First-principles data

Crystal, Case, Theory, Remark, "H(298 K) − ΣH(free reactants, 298 K) [kJ mol⁻¹]"
WF6···Si(NH2)4 reactant complex on the gas-phase pathway to W(NH2)F5 + SiF(NH2)3, singlet; second reactant: a molecular model of an amino group; surface modeled: silicon nitride, ωB97M-V//ωB97X-D3(BJ), not checked against measurements, -49.6
reactant complex for gas-phase oxidative addition of Si2H6 to RhCl(CO)2 to give Rh(SiH3)2Cl(CO)2, singlet spin state, r2SCAN-D4//ωB97X-D3(BJ), not checked against measurements, -89.5
the reactant complex of the gas-phase insertion WOCl4 + SiH2 → WO(SiH2Cl)Cl3, singlet, ωB97M-V//ωB97X-D3(BJ), not checked against measurements, -82.7
reactant complex for gas-phase oxidative addition of HCl to Rh(CH2CHCH2)(CO) to give RhH(CH2CHCH2)Cl(CO), singlet spin state, r2SCAN-D4//ωB97X-D3(BJ), not checked against measurements, -62.6
product complex of the gas-phase silylation InCp + SiH4 → In(SiH3) + CpH, singlet spin state, PW6B95-D3(BJ)//ωB97X-D3(BJ), not checked against measurements, 116.3
entrance-channel complex of the gas-phase MoOCl4 + AlH(CH3)2 → MoH(O)Cl3 + Al(CH3)2Cl exchange reaction, singlet spin state, ωB97M-V//ωB97X-D3(BJ), not checked against measurements, -37.0
pre-reactive complex for gas-phase ligand exchange between IrF6 and SiH3N(CH3)2 to give Ir(N(CH3)2)F5 and SiH3F, multiplicity = 4, r2SCAN-D4//ωB97X-D3(BJ), not checked against measurements; strong spin-orbit coupling is left out, -89.6
the reactant complex of the gas-phase protolysis Al(CH3CH(CH3)O)(CH3)2 + N2H4 → Al(NH2NH)(CH3)2 + CH3CH(CH3)OH, singlet, ωB97M-V//ωB97X-D3(BJ), not checked against measurements, -108.2
the reactant complex of the gas-phase abstraction RuF5 + SiCl3 → RuF4 + SiCl3F, quintet, PW6B95-D3(BJ)//ωB97X-D3(BJ), not checked against measurements, -76.8
the reactant complex of the gas-phase oxidative addition RhCl(CO) + Si2H6 → Rh(SiH3)2Cl(CO), triplet, r2SCAN-D4//ωB97X-D3(BJ), not checked against measurements, -81.8
intermediate in the gas-phase exchange of ligands between MoF6 and AlH(CH3)2 to give MoHF5 and Al(CH3)2F, "in the singlet state, with the new bonds and those yet to be cleaved", PBE0-D3(BJ)//ωB97X-D3(BJ), not checked against measurements, -118.0
intermediate of the gas-phase ligand exchange Ni(CH2CHCH2)Cp + AlH3 → NiHCp + AlH2(CH2CHCH2), "in the singlet state, with the new bonds and those yet to be cleaved", PW6B95-D3(BJ)//ωB97X-D3(BJ), not checked against measurements, -90.1
complex of MoOCl3I with AlClI2 formed when MoOCl4 and AlI3 exchange ligands in the gas phase, singlet spin state, PBE0-D3(BJ)//ωB97X-D3(BJ), not checked against measurements, -99.6
reactant complex of the gas-phase reaction Al(CH3CH(CH3)O)(CH3)2 + cyclo[NHSiH2NHSiH2] → Al(cyclo[NSiH2NHSiH2])(CH3CH(CH3)O)(CH3) + CH4, singlet; second reactant: a molecular model of a silazane ring of two Si; surface modeled: silicon nitride, r2SCAN-D4//ωB97X-D3(BJ), not checked against measurements; a structure keeps a stray imaginary mode, -93.6
reactant complex for gas-phase oxidative addition of NH3 to Ru(CO)3 to give RuH(NH2)(CO)3, singlet spin state, ωB97M-V//ωB97X-D3(BJ), not checked against measurements, -140.7
intermediate of the gas-phase ligand exchange Rh(cod)Cp + Al(CH3)3 → Rh(CH3)(cod) + Al(CH3)2Cp, "singlet, with both the old and the new bonds; cod: 1,5-cyclooctadiene", PW6B95-D3(BJ)//ωB97X-D3(BJ), not checked against measurements, 9.5
product adduct of SiCl2(OCH3)(CH2CH2CH3) and SiCl(OSiH3)3 resulting from the gas-phase reaction between SiCl3(CH2CH2CH3) and Si(OCH3)(OSiH3)3, singlet; second reactant: a molecular model of a methoxy group; surface modeled: silica, r2SCAN-D4//ωB97X-D3(BJ), not checked against measurements, -31.6
intermediate of the gas-phase protolysis Ru(dmpd)2 + HCl → Ru(dmpd)Cl + Hdmpd, "singlet, whose only reacting bonds are the old Ru-C and the new H-C; Hdmpd: 2,4-dimethyl-1,3-pentadiene, dmpd: 2,4-dimethylpentadienyl", r2SCAN-D4//ωB97X-D3(BJ), not checked against measurements, 28.6
the product complex of the gas-phase ligand exchange ZrCl4 + AlI3 → ZrCl3I + AlClI2, singlet, PW6B95-D3(BJ)//ωB97X-D3(BJ), not checked against measurements, -101.5
an intermediate of the gas-phase ligand exchange Ir(acac)(CO)2 + SiCl4 → IrCl(CO)2 + SiCl3OC(CH3)(CHC(CH3)(O)), "singlet, with both the old and the new bonds; acac: acetylacetonate", r2SCAN-D4//ωB97X-D3(BJ), not checked against measurements, 53.4
reactant complex of the gas-phase oxidative addition Ir(EtCp) + HCl → IrH(EtCp)Cl, total spin 1, PBE0-D3(BJ)//ωB97X-D3(BJ), not checked against measurements; strong spin-orbit coupling is left out, -87.5
intermediate in the gas-phase exchange of ligands between RhCl3 and Al(C2H5)3 to give Rh(C2H5)Cl2 and Al(C2H5)2Cl, "in the singlet state, with the new bonds and those yet to be cleaved", PBE0-D3(BJ)//ωB97X-D3(BJ), not checked against measurements; a ground state's spin is unsure, -308.0
product complex of the gas-phase ligand exchange Ir(acac)(CO)2 + SiCl4 → IrCl(CO)2 + SiCl3OC(CH3)(CHC(CH3)(O)), singlet; acac: acetylacetonate, PBE0-D3(BJ)//ωB97X-D3(BJ), not checked against measurements, -15.7
reactant complex of the gas-phase protolysis Ni(acac)2 + CH3OH → Ni(CH3O)(acac) + Hacac, "triplet; Hacac: acetylacetone (enol), acac: acetylacetonate", PW6B95-D3(BJ)//ωB97X-D3(BJ) (ωB97X-V for some structures), not checked against measurements; a ground state's spin is unsure, -53.3
the reactant complex of the gas-phase reaction MoCl5 + cyclo[OSiH2OSiH2OSiH2OSiH2] → Mo(OSiH2OSiH2OSiH2OSiH2Cl)Cl4, doublet; second reactant: a molecular model of a siloxane ring of four Si; surface modeled: silica, PBE0-D3(BJ)//ωB97X-D3(BJ), not checked against measurements, -35.2
complex of TiH(CH3)Cl2 with AlH2Cl formed when Ti(CH3)Cl3 and AlH3 exchange ligands in the gas phase, singlet spin state, ωB97M-V//ωB97X-D3(BJ), not checked against measurements, -87.6
MoOF4···Si(NH2)4 reactant complex on the gas-phase pathway to MoO(NH2)F3 + SiF(NH2)3, singlet; second reactant: a molecular model of an amino group; surface modeled: silicon nitride, PW6B95-D3(BJ)//ωB97X-D3(BJ), not checked against measurements, -98.0
product complex of the gas-phase ligand exchange HfCl4 + Al(N(CH3)2)3 → Hf(N(CH3)2)Cl3 + Al(N(CH3)2)2Cl, singlet spin state, ωB97M-V//ωB97X-D3(BJ), not checked against measurements, -199.3
gas-phase adduct of ScBr3 with CH3OH preceding protonolysis to Sc(CH3O)Br2 and HBr, singlet spin state, r2SCAN-D4//ωB97X-D3(BJ), not checked against measurements, -137.6
product adduct of HfCl3 and SiCl(OSiH3)3 resulting from the gas-phase reaction between HfCl4 and Si(OSiH3)3, "doublet; second reactant: a molecular model of an E′ centre, which is a threefold Si with an unpaired electron; surface modeled: silica", PBE0-D3(BJ)//ωB97X-D3(BJ), not checked against measurements; strong spin-orbit coupling is left out, -50.3
the reactant complex of the gas-phase abstraction Ru(cymene)(chd) + H → Ru(cyclo[C(CH(CH2)(CH3))CHCHC(CH3)CHCH])(chd) + H2, "doublet; chd: 1,3-cyclohexadiene, cymene: p-cymene", ωB97M-V//ωB97X-D3(BJ), not checked against measurements, -78.8
pre-reactive complex in the gas-phase insertion reaction of PtCl2(CO)2 with SiCl2 to give Pt(SiCl3)Cl(CO)2, singlet spin state, r2SCAN-D4//ωB97X-D3(BJ), not checked against measurements, -32.8